Computed values

We ran r2SCAN+rVV10 on rock-salt SrO with 1 Ba for Sr in 16 formula units (stress-free) (remark: not checked against measurements) and found that its energy difference from 0.937 B1 SrO + 0.063 B1 BaO is 15.3 meV per formula unit.